Computed values

compound, symmetry, system, method, remark, result
monoclinic HfO2, #14, "hydrogen interstitial adjacent to a nitrogen interstitial, net spin moment: 0 μB for charge +2, 1 μB for charge +1, metastable defect configuration for charge +2", HSE06 + one-dimensional multiphonon theory, "one charge is never the lowest (negative U); one vibration describes it poorly; from an extrapolated curve; other routes probably dominate; such values missed their lab check badly, and real capture can be far faster", "direct MPE electron capture cross section at 300 K (initial charge +2) 5e-16 cm²; direct MPE electron capture cross section at 150 K (initial charge +2) 5.4e-16 cm²; direct MPE electron capture cross section at 450 K (initial charge +2) 5.4e-16 cm²; direct multiphonon rate coefficient for electron capture at T = 300 K into the defect with initial charge q = +2 4.7e-09 cm³/s; Ea of the electron capture cross section around 300 K, defect initially in charge state +2 0.01 eV"
4H-SiC, P63mc, "Cl on C's site next to a vacancy of C, on the hexagonal site of C and the hexagonal site of C, net spin 0 μB at charge +1 and 1 μB at charge 0", HSE06 + one-dimensional multiphonon theory, "from an extrapolated curve; near or past the s-wave limit, so it only shows fast capture; such values missed their lab check badly, and real capture can be far faster", "direct MPE electron capture cross section at 300 K (initial charge +1) 1.1e-13 cm²; direct MPE electron capture cross section at 150 K (initial charge +1) 2.2e-13 cm²; direct MPE electron capture cross section at 450 K (initial charge +1) 8.1e-14 cm²; direct multiphonon rate coefficient for electron capture at T = 300 K into the defect with initial charge q = +1 2.2e-06 cm³/s; Ea of the electron capture cross section around 300 K, defect initially in charge state +1 -0.02 eV"
wurtzite GaN, -, "gallium antisite on the nitrogen site, total spin moment of 2 μB in the 0 charge state and 1 μB in the -1 charge state", HISS + one-dimensional multiphonon theory with HSE06 coupling, "the carrier changes its orbital on the way; from an extrapolated curve; other routes probably dominate; such values missed their lab check badly, and real capture can be far faster", direct MPE electron capture cross section at 300 K (initial charge 0) 1.3e-17 cm²
beta-Si3N4, #176, "boron replacing silicon adjacent to a hydrogen interstitial, net spin moment: 0 μB for charge 0, 1 μB for charge -1, metastable defect configuration for charge 0", r²SCAN + one-dimensional multiphonon theory with HSE06 coupling, "a lower electronic state was found; one charge is never the lowest (negative U); one vibration describes it poorly; from an extrapolated curve; such values missed their lab check badly, and real capture can be far faster", direct MPE electron capture cross section at 300 K (initial charge 0) 1.7e-20 cm²
diamond cubic Si, Fd-3m, "Pt on Si's site next to interstitial Na, net spin 1 μB at charge 0 and 0 μB at charge -1", HISS + one-dimensional multiphonon theory with HSE06 coupling, "the spin is unsure; such values missed their lab check badly, and real capture can be far faster", direct MPE electron capture cross section at 300 K (initial charge 0) 2.9e-16 cm²